Computed values

With r2SCAN+rVV10, we obtain for a Ru atom (bonded to 3 Ta of the surface) of reacted RuO4 (split into Ru (on Ta) and 4 × O (on Ta)) on bare θ-TaN(0001), ending in Ta (areal coverage of 1.12 per square nanometer) (remark: the surface is metastable, as it has a lower form; other products may be lower) a shortest Ru–Ta_surf bond distance of 2.48 Å, a distance from Ru to the farthest surface Ta atom bonded to it of 2.49 Å and a height above the topmost non-hydrogen atom of the adsorbate-free surface of 1.8 Å.